Simulation summary

r2SCAN predicts that LaBiO3 in P21/m has a number of electrons in occupied 5d states per La atom of 1.2, an occupied La 5d band centre relative to the VBM of -2.75 eV, a number of electrons in occupied 4f states per La atom of 0.2, an occupied La 4f band centre relative to the VBM of -1.80 eV, a number of electrons in occupied 6s states per Bi atom of 1.6 and an occupied Bi 6s band centre relative to the VBM of -8.26 eV.

r2SCAN predicts that LaH(CN2) in P21/m has a number of electrons in occupied 5d states per La atom of 1.4, an occupied La 5d band centre relative to the VBM of -2.66 eV, a number of electrons in occupied 4f states per La atom of 0.2, an occupied La 4f band centre relative to the VBM of -1.69 eV, a number of electrons in occupied 2p states per C atom of 1.9 and an occupied C 2p band centre relative to the VBM of -4.87 eV.

r²SCAN+U+rVV10 gives RbAgMn2Br8 (rubidium silver manganese bromide) in P-3 a number of electrons in occupied 4p states per Rb atom of 6.0, a band center ε_4p − EF of occupied Rb states of -9.62 eV, a number of electrons in occupied 4d states per Ag atom of 9.6, a band center ε_4d − EF of occupied Ag states of -3.88 eV, a number of electrons in occupied 3d states per Mn atom of 5.2 and a band center ε_3d − EF of occupied Mn states of -3.30 eV.

r2SCAN gives RbKTiO3 (rubidium potassium titanium oxide) in P21/m a number of electrons in occupied 2p states per O atom of 5.0 and an occupied O 2p band centre relative to the VBM of -1.45 eV.

r²SCAN+U gives Ba3CoO5 (barium cobalt oxide) in I4/mcm a number of electrons in occupied 5p states per Ba atom of 5.9, an occupied Ba 5p band centre relative to the VBM of -11.47 eV, a number of electrons in occupied 3d states per Co atom of 6.7, an occupied Co 3d band centre relative to the VBM of -5.77 eV, a number of electrons in occupied 2p states per O atom of 5.2 and an occupied O 2p band centre relative to the VBM of -2.33 eV.

r²SCAN+rVV10 gives C14H12O4S in Cc a number of electrons in occupied 3p states per S atom of 1.5 and an occupied S 3p band centre relative to the VBM of -7.29 eV.

r2SCAN gives MgPtAuIn in P4mm a number of electrons in occupied 5d states per Pt atom of 9.3, a band center ε_5d − EF of occupied Pt states of -3.28 eV, a number of electrons in occupied 5d states per Au atom of 9.7, a band center ε_5d − EF of occupied Au states of -5.06 eV, a number of electrons in occupied 5s states per In atom of 1.2 and a band center ε_5s − EF of occupied In states of -6.51 eV.

r2SCAN gives Ba2Au3AlGe4 (barium gold aluminum germanide) in P-4m2 a number of electrons in occupied 4s states per Ge atom of 1.6, a band center ε_4s − EF of occupied Ge states of -8.37 eV, a number of electrons in occupied 4p states per Ge atom of 3.2 and a band center ε_4p − EF of occupied Ge states of -3.04 eV.

r2SCAN predicts that intermetallic Ho4Co3Ga16 in P4/mmm has a number of electrons in occupied 5d states per Ho atom of 2.5, a band center ε_5d − EF of occupied Ho states of -2.98 eV, a number of electrons in occupied 3d states per Co atom of 8.0, a band center ε_3d − EF of occupied Co states of -1.72 eV, a number of electrons in occupied 4s states per Ga atom of 1.0 and a band center ε_4s − EF of occupied Ga states of -6.61 eV.

r2SCAN predicts that YNiBN in P4/nmm has a number of electrons in occupied 4d states per Y atom of 1.7, a band center ε_4d − EF of occupied Y states of -4.01 eV, a number of electrons in occupied 3d states per Ni atom of 8.7, a band center ε_3d − EF of occupied Ni states of -2.55 eV, a number of electrons in occupied 2p states per B atom of 2.3 and a band center ε_2p − EF of occupied B states of -4.65 eV.

r2SCAN predicts that BaSi(AsO4)2 in C2/m has a number of electrons in occupied 5p states per Ba atom of 6.0, an occupied Ba 5p band centre relative to the VBM of -10.20 eV, a number of electrons in occupied 3p states per Si atom of 0.9, an occupied Si 3p band centre relative to the VBM of -6.25 eV, a number of electrons in occupied 4s states per As atom of 0.5 and an occupied As 4s band centre relative to the VBM of -9.03 eV.

r2SCAN predicts that K2YIO6 in Fm-3m has a number of electrons in occupied 2p states per O atom of 5.0 and an occupied O 2p band centre relative to the VBM of -2.12 eV.

r²SCAN+U predicts that K3MnBrF6 in P4/mbm has a number of electrons in occupied 2p states per F atom of 5.6 and an occupied F 2p band centre relative to the VBM of -2.92 eV.

r²SCAN+rVV10 gives At1 Te1 in C2/m a number of electrons in occupied 5s states per Te atom of 1.9, an occupied Te 5s band centre relative to the VBM of -11.22 eV, a number of electrons in occupied 5p states per Te atom of 3.9, an occupied Te 5p band centre relative to the VBM of -3.08 eV, a number of electrons in occupied 6p states per At atom of 5.1 and an occupied At 6p band centre relative to the VBM of -1.87 eV.

r2SCAN gives Na2PbF4 (sodium lead fluoride) in Fd-3m a number of electrons in occupied 6s states per Pb atom of 1.9, an occupied Pb 6s band centre relative to the VBM of -4.73 eV, a number of electrons in occupied 6p states per Pb atom of 0.7, an occupied Pb 6p band centre relative to the VBM of -3.04 eV, a number of electrons in occupied 2p states per F atom of 5.7 and an occupied F 2p band centre relative to the VBM of -2.38 eV.

r²SCAN+U predicts that SrZnPuO5 in C2/c has a number of electrons in occupied 3d states per Zn atom of 9.9, an occupied Zn 3d band centre relative to the VBM of -4.97 eV, a number of electrons in occupied 6d states per Pu atom of 1.6, an occupied Pu 6d band centre relative to the VBM of -3.57 eV, a number of electrons in occupied 5f states per Pu atom of 4.7 and an occupied Pu 5f band centre relative to the VBM of -1.90 eV.

r2SCAN gives intermetallic ScMg3Zr2 in C2/m a number of electrons in occupied 3d states per Sc atom of 2.0, a band center ε_3d − EF of occupied Sc states of -1.03 eV, a number of electrons in occupied 4d states per Zr atom of 3.3 and a band center ε_4d − EF of occupied Zr states of -1.29 eV.

r²SCAN+rVV10 gives Y2Sc4Te9 (yttrium scandium telluride) in P-3c1 a number of electrons in occupied 4d states per Y atom of 1.8, a number of electrons in occupied 3d states per Sc atom of 1.7, an occupied Sc 3d band centre relative to the VBM of -2.40 eV, a number of electrons in occupied 5s states per Te atom of 1.7, an occupied Te 5s band centre relative to the VBM of -10.78 eV and a number of electrons in occupied 5p states per Te atom of 4.7.

r2SCAN gives intermetallic YAu4Al2 in Pnma a number of electrons in occupied 4d states per Y atom of 2.2, a band center ε_4d − EF of occupied Y states of -2.91 eV, a number of electrons in occupied 5d states per Au atom of 9.6, a band center ε_5d − EF of occupied Au states of -5.16 eV, a number of electrons in occupied 3p states per Al atom of 2.5 and a band center ε_3p − EF of occupied Al states of -3.82 eV.

r²SCAN+rVV10 gives C4H7ClN2Na2O4S in Imma a number of electrons in occupied 1s states per H atom of 0.4, an occupied H 1s band centre relative to the VBM of -7.56 eV, a number of electrons in occupied 3p states per S atom of 4.4, an occupied S 3p band centre relative to the VBM of -1.67 eV, a number of electrons in occupied 3p states per Cl atom of 5.7 and an occupied Cl 3p band centre relative to the VBM of -2.27 eV.

r2SCAN gives Mg6 N1 Sb2 in Fm-3m a number of electrons in occupied 5s states per Sb atom of 1.9, a band center ε_5s − EF of occupied Sb states of -10.70 eV, a number of electrons in occupied 5p states per Sb atom of 4.8, a band center ε_5p − EF of occupied Sb states of -4.11 eV, a number of electrons in occupied 2p states per N atom of 5.0 and a band center ε_2p − EF of occupied N states of -4.81 eV.

r2SCAN predicts that intermetallic HfZrTiRh in Imm2 has a number of electrons in occupied 5d states per Hf atom of 2.9, a band center ε_5d − EF of occupied Hf states of -2.19 eV, a number of electrons in occupied 4d states per Zr atom of 3.2, a band center ε_4d − EF of occupied Zr states of -1.76 eV, a number of electrons in occupied 3d states per Ti atom of 2.9 and a band center ε_3d − EF of occupied Ti states of -1.35 eV.

r2SCAN gives La3YAg4 in P4/mmm a number of electrons in occupied 4d states per Ag atom of 9.7 and a band center ε_4d − EF of occupied Ag states of -5.09 eV.

r²SCAN+rVV10 predicts that K1 Po1 Rb1 Se4 in Cm has a number of electrons in occupied 4p states per Rb atom of 6.0, an occupied Rb 4p band centre relative to the VBM of -10.83 eV, a number of electrons in occupied 3p states per K atom of 6.0, an occupied K 3p band centre relative to the VBM of -13.89 eV, a number of electrons in occupied 6p states per Po atom of 3.7 and an occupied Po 6p band centre relative to the VBM of -2.63 eV.